## tetragonal TaRuO4 (I41md), double counting: following, kelvin: 600
r²SCAN+DMFT at 600 K, paramagnetic results
paramagnet's largest lasting local moment along one axis by DMFT: 0.85 μB